First-principles data

| Compound | Case | Functional | Result |
|---|---|---|---|
| first intermediate in Sc–O bond rupture by aqueous HF₂⁻ attack on a Sc(OH)F(H₂O)–OSc(OH)₂(H₂O) cluster representing Sc₂O₃ | 3 further explicit waters, etchant at 1 mol/L, a path on which the metal first binds the new group; at this point: with the bond whole and a new group other than water on the metal | B3LYP-D4/C-PCM | Sc-O distance (bond to the leaving group) 2.165 Å |
| the transition state in the aqueous cleavage of the Sc-O bond of Sc(OH)F(H2O)-OSc(OH)2(H2O) (a cluster model of Sc2O3) by acid hydrolysis with H3O⁺ | 3 further explicit waters, etchant at 1 mol/L, hydrolysis; at this point: Sc-O breaks | B3LYP-D4/C-PCM | Sc-O distance (bond to the leaving group) 2.997 Å; magnitude of the imaginary frequency 99 cm-1 |
| gaseous Sc(OH) | name: hydroxoscandium | ωB97X-D3(BJ) | Sc-O distance 1.815 Å |
| gaseous ScOBr⁺ | doublet, cation of: bromooxoscandium | ωB97X-D3(BJ) | Sc-O distance 1.676 Å; Sc-Br distance 2.476 Å; Br-Sc-O angle 73 degrees |
| the first transition state in the aqueous cleavage of the Sc-O bond of Sc(OH)2(H2O)-OSc(OH)2(H2O) (a cluster model of Sc2O3) by HF2⁻ | 3 further explicit waters, etchant at 1 mol/L, a path on which the metal first binds the new group; at this point: Sc-F forms | B3LYP-D4/C-PCM | Sc-O distance (bond to the leaving group) 2.097 Å; magnitude of the imaginary frequency 126 cm-1; Sc-F distance (forming bond) 2.719 Å; angle between the forming bond and the bond to the leaving group 62 degrees |